crystal	functional	remark	log10(k_∞/cm³ molecule⁻¹ s⁻¹) at 100 °C	log10(k_∞/cm³ molecule⁻¹ s⁻¹) at 200 °C	log10(k_∞/cm³ molecule⁻¹ s⁻¹) at 300 °C	log10(k_∞/cm³ molecule⁻¹ s⁻¹) at 400 °C
InHF2 + H2 → InH2F + HF (gas-phase protonolysis)	transition-state theory with Eckart tunneling on PW6B95-D3(BJ)//ωB97X-D3(BJ)	the same calculation in ωB97M-V missed its lab check on rates	-22.9	-20.5	-19.0	-17.8
gas-phase oxidative addition of CH4 to Ru(CH2CHCHCH2)(CO)2 to form RuH(CH2CHCHCH2)(CH3)(CO)2	transition-state theory with Eckart tunneling on ωB97M-V//ωB97X-D3(BJ)	this method missed its lab check on rates; may be far slower at low pressure	-21.5	-19.7	-18.6	-17.7
Ti(CH3O)3F + CH3OH → Ti(CH3O)4 + HF (gas-phase protonolysis)	transition-state theory with Eckart tunneling on PBE0-D3(BJ)//ωB97X-D3(BJ)	the same calculation in ωB97M-V missed its lab check on rates	-17.6	-16.9	-16.5	-16.1
the gas-phase protolysis AlCl2F + HF → AlClF2 + HCl	transition-state theory with Eckart tunneling on PBE0-D3(BJ)//ωB97X-D3(BJ)	the same calculation in ωB97M-V missed its lab check on rates; in ωB97M-V at 300 °C it's limited by collisions, so only an upper bound; overstated, as the saddle lies below the reactants	-9.3	-9.2	-9.3	-9.5
gas-phase ligand-exchange reaction NbH2Cl3 + SiH4 → NbH3Cl2 + SiH3Cl	transition-state theory with Eckart tunneling on CCSD(T)//ωB97X-D3(BJ)	not checked against measurements; a lower saddle may exist; its basis overbinds saddles with such heavy atoms, so the barrier is probably too low	-25.0	-22.7	-21.1	-20.0
the gas-phase ligand exchange Ir(EtCp)(CO)2 + AlCl3 → IrCl(CO)2 + Al(EtCp)Cl2	transition-state theory with Eckart tunneling on PBE0-D3(BJ)//ωB97X-D3(BJ)	not checked against measurements; in ωB97M-V at 300 °C it's limited by the products' separation, so only an upper bound; the pair may be trapped as a complex	-28.2	-24.0	-21.3	-19.5
protolysis reaction PtF6(g) + (CH3)3CNH2(g) → Pt((CH3)3CNH)F5(g) + HF(g)	transition-state theory with Eckart tunneling on ωB97M-V//ωB97X-D3(BJ)	this method missed its lab check on rates; in ωB97M-V at 300 °C it's limited by collisions, so only an upper bound; overstated, as the saddle lies below the reactants; strong spin-orbit coupling is left out	-9.5	-9.5	-9.4	-9.4
the gas-phase protolysis Ni(CH2CHCH2)Cp + (CH3)2NNH2 → Ni(CH3N(CH3)NH)Cp + CH3CHCH2	transition-state theory with Eckart tunneling on PBE0-D3(BJ)//ωB97X-D3(BJ)	the same calculation in ωB97M-V missed its lab check on rates	-24.2	-22.6	-21.4	-20.6